According to DFT (PBEsol), InNbO2S2 [P21, #4] (+1.6% biaxial strain in the (001) plane, other dimensions held) has an average nearest-neighbor distance ⟨d_NN⟩ of 2.172 Å, a shortest center-to-vertex distance in the S coordination polyhedron of 2.548 Å and a longest S bond length in the first coordination shell of 3.233 Å. At the DFT (PBE) level, SnGe3Si2N8 [Pm] (+1.5% shear strain between [010] and [001]) shows an average nearest-neighbor distance ⟨d_NN⟩ of 1.808 Å, a shortest center-to-vertex distance in the Sn coordination polyhedron of 1.970 Å and a longest Sn bond length in the first coordination shell of 2.029 Å. At the DFT (PBE) level, TaW3O8 [Pmmm] (-2.25% biaxial strain in the (100) plane, other dimensions held) shows an average nearest-neighbor distance ⟨d_NN⟩ of 1.957 Å, a shortest center-to-vertex distance in the W coordination polyhedron of 1.945 Å and a longest W bond length in the first coordination shell of 2.037 Å. According to DFT (PBEsol), TaGeSi [Pmc21, #26] (on the lattice of MoGeSi) has an average nearest-neighbor distance ⟨d_NN⟩ of 2.502 Å and an average Ta-site bond length (9 nearest neighbors) of 2.631 Å. At the DFT (PBE) level, stannite Cu2ZnSnS4 (+1.6% biaxial strain in the (001) plane, other dimensions held) shows an average nearest-neighbor distance ⟨d_NN⟩ of 2.372 Å, a shortest center-to-vertex distance in the Zn coordination polyhedron of 2.403 Å and a longest Zn bond length in the first coordination shell of 2.403 Å. According to DFT (PBEsol), ZrNbSi2 [Pmm2, #25] (on the lattice of TiNbSi2) has an average nearest-neighbor distance ⟨d_NN⟩ of 2.581 Å and an average Zr-site bond length (12 nearest neighbors) of 2.782 Å. According to DFT (PBE), WO3 [Pbca, #61] (+2% uniaxial strain along [001], other dimensions held) has an average nearest-neighbor distance ⟨d_NN⟩ of 1.824 Å, a shortest center-to-vertex distance in the O coordination polyhedron of 1.792 Å and a longest O bond length in the first coordination shell of 1.920 Å. According to r2SCAN meta-GGA, ordered Ta0.5Nb0.5C [Pmm2, #25] (on the lattice of TaNbN2) has an average nearest-neighbor distance ⟨d_NN⟩ of 2.228 Å and an average C-site bond length (6 nearest neighbors) of 2.230 Å. According to DFT (PBEsol), ZrTa3Si4 [Pm, #6] (+1.8% shear strain between [001] and [010]) has an average nearest-neighbor distance ⟨d_NN⟩ of 2.508 Å, a shortest center-to-vertex distance in the Zr coordination polyhedron of 2.618 Å and a longest Zr bond length in the first coordination shell of 2.794 Å. At the DFT (PBE) level, Nb2P5 [Pnma] (+1% biaxial strain in the (001) plane, other dimensions held) shows an average nearest-neighbor distance ⟨d_NN⟩ of 2.423 Å, a shortest center-to-vertex distance in the Nb coordination polyhedron of 2.526 Å and a longest Nb bond length in the first coordination shell of 3.025 Å. According to r2SCAN meta-GGA, ordered Sn0.5Ge0.5Te [P4/mmm, #123] (+3% biaxial strain in the (001) plane, other dimensions held) has an average nearest-neighbor distance ⟨d_NN⟩ of 3.090 Å, a shortest center-to-vertex distance in the Te coordination polyhedron of 3.090 Å and a longest Te bond length in the first coordination shell of 3.184 Å. According to PBE+D3(BJ), W2Mo2S5Se3 [Cm, #8] (+2.25% shear strain between [001] and [010]) has an average nearest-neighbor distance ⟨d_NN⟩ of 2.428 Å, a shortest center-to-vertex distance in the Mo coordination polyhedron of 2.398 Å and a longest Mo bond length in the first coordination shell of 2.531 Å. According to DFT (PBE), sulvanite-type Cu3TaSe4 (-1.5% uniaxial strain along [111], other dimensions held) has an average nearest-neighbor distance ⟨d_NN⟩ of 2.457 Å, a shortest center-to-vertex distance in the Ta coordination polyhedron of 2.461 Å and a longest Ta bond length in the first coordination shell of 2.461 Å. At the r2SCAN meta-GGA level, TiTa3Nb2C3 [Cm, #8] (+2% biaxial strain in the (001) plane, other dimensions held) shows an average nearest-neighbor distance ⟨d_NN⟩ of 2.176 Å, a shortest center-to-vertex distance in the Ta coordination polyhedron of 2.163 Å and a longest Ta bond length in the first coordination shell of 2.232 Å. According to DFT (PBEsol), PtSb2 [Pa-3, #205] (on the lattice of PtBi2) has an average nearest-neighbor distance ⟨d_NN⟩ of 2.787 Å and an average Sb-site bond length (4 nearest neighbors) of 2.818 Å. According to DFT (PBEsol), KCs3BrICl2 [P4/mmm, #123] (+3% shear strain between [001] and [100]) has an average nearest-neighbor distance ⟨d_NN⟩ of 3.480 Å, a shortest center-to-vertex distance in the Cl coordination polyhedron of 3.480 Å and a longest Cl bond length in the first coordination shell of 3.584 Å. According to DFT (PBE), InScO3 [P63/mmc, #194] (on the lattice of InGaO3) has an average nearest-neighbor distance ⟨d_NN⟩ of 2.036 Å and an average Sc-site bond length (5 nearest neighbors) of 1.987 Å. At the DFT (PBE) level, GaAlSb2 [P3m1] (-4.5% biaxial strain in the (11-20) plane, other dimensions held) shows an average nearest-neighbor distance ⟨d_NN⟩ of 2.603 Å, a shortest center-to-vertex distance in the Ga coordination polyhedron of 2.602 Å and a longest Ga bond length in the first coordination shell of 2.626 Å. At the DFT (PBEsol) level, hcp Cu (+2.4% biaxial strain in the (11-20) plane, other dimensions held) shows an average nearest-neighbor distance ⟨d_NN⟩ of 2.524 Å, a shortest center-to-vertex distance in the Cu coordination polyhedron of 2.524 Å and a longest Cu bond length in the first coordination shell of 2.575 Å. According to PBE+D3(BJ), PbGeCS [P3m1] (-1.5% biaxial strain in the (0001) plane, other dimensions held) has an average nearest-neighbor distance ⟨d_NN⟩ of 2.279 Å, a shortest center-to-vertex distance in the Pb coordination polyhedron of 2.636 Å and a longest Pb bond length in the first coordination shell of 2.636 Å. According to r2SCAN meta-GGA, gamma-Li3VO4 (+3% uniaxial strain along [001], other dimensions held) has an average nearest-neighbor distance ⟨d_NN⟩ of 1.810 Å, a shortest center-to-vertex distance in the O coordination polyhedron of 1.715 Å and a longest O bond length in the first coordination shell of 1.966 Å. According to DFT-LDA, RhIr3O8 [Cmmm, #65] (+2% biaxial strain in the (001) plane, other dimensions held) has an average nearest-neighbor distance ⟨d_NN⟩ of 1.973 Å, a shortest center-to-vertex distance in the O coordination polyhedron of 1.966 Å and a longest O bond length in the first coordination shell of 2.000 Å. According to DFT (PBEsol), Ba3ZrTi2O9 [P4/mmm, #123] (+4.5% shear strain between [100] and [001]) has an average nearest-neighbor distance ⟨d_NN⟩ of 2.144 Å, a shortest center-to-vertex distance in the Ti coordination polyhedron of 1.935 Å and a longest Ti bond length in the first coordination shell of 2.031 Å. According to DFT (PBEsol), a 2D sheet of NiO (-0.75% biaxial strain in its plane) has an average nearest-neighbor distance ⟨d_NN⟩ of 1.872 Å, a z_max − z_min of the atomic positions of 0.000 Å, a shortest center-to-vertex distance in the O coordination polyhedron of 1.872 Å and a longest O bond length in the first coordination shell of 1.872 Å. According to rev-vdW-DF2, Fe2PCl [P4mm, #99] (on the lattice of Mn2PCl) has an average nearest-neighbor distance ⟨d_NN⟩ of 2.262 Å and an average Fe-site bond length (4 nearest neighbors) of 2.274 Å. At the r2SCAN meta-GGA level, LiAsF6 [R-3, #148] (+1.6% biaxial strain in the (0001) plane, other dimensions held) shows an average nearest-neighbor distance ⟨d_NN⟩ of 1.778 Å, a shortest center-to-vertex distance in the As coordination polyhedron of 1.744 Å and a longest As bond length in the first coordination shell of 1.744 Å. According to rev-vdW-DF2, PbWSe4 [P2/m] (on the lattice of SnWSe4) has an average nearest-neighbor distance ⟨d_NN⟩ of 2.583 Å and an average Pb-site bond length (6 nearest neighbors) of 2.884 Å. At the DFT (PBEsol) level, GaPO4 [I-4] (on the lattice of AlPO4) shows an average nearest-neighbor distance ⟨d_NN⟩ of 1.590 Å and an average Ga-site bond length (4 nearest neighbors) of 1.827 Å. According to DFT (PBE), a 2D sheet of VTe2 (on the lattice of WTe2) has an average nearest-neighbor distance ⟨d_NN⟩ of 2.709 Å, a z_max − z_min of the atomic positions of 3.533 Å and an average V-site bond length (6 nearest neighbors) of 2.709 Å. At the r2SCAN meta-GGA level, MnAl2O4 [Fd-3m, #227] (on the lattice of MnV2O4) shows an average nearest-neighbor distance ⟨d_NN⟩ of 1.997 Å and an average Al-site bond length (6 nearest neighbors) of 1.982 Å. At the DFT (PBEsol) level, a 2D sheet of BiInS3 (on the lattice of BiInSe3) shows an average nearest-neighbor distance ⟨d_NN⟩ of 2.690 Å, a z_max − z_min of the atomic positions of 5.996 Å and a mean first-shell distance ⟨R⟩ for the S site of 2.778 Å. According to r2SCAN meta-GGA, Ru2N [R-3m] (+1.8% shear strain between [0001] and [1-100]) has an average nearest-neighbor distance ⟨d_NN⟩ of 2.105 Å, a shortest center-to-vertex distance in the Ru coordination polyhedron of 2.105 Å and a longest Ru bond length in the first coordination shell of 2.131 Å.